Calculated properties

Tetrakis(dimethylamido)hafnium adsorbed on a full inhibitor layer of trimethoxy(propyl)silane (bound by Si(nPr)(OMe)3 + H* → SiC5H13O2* + CH4O; 2.3 per nm²), less one molecule per cell, on hydroxylated monoclinic ZrO2(-111) with 4.5 bridging OH nm⁻² (1.33 nm² surface unit cell) was studied in r²SCAN+rVV10, where its nearest-neighbour distance from the molecule's N to surface Zr equals 2.37 Å, its nearest-neighbour distance from the molecule's Hf to surface O equals 2.20 Å, its precursor Hf height above the top non-hydrogen atom of the undisturbed layer equals -3.0 Å and its net Bader charge of the adsorbed molecule equals 0.11 e.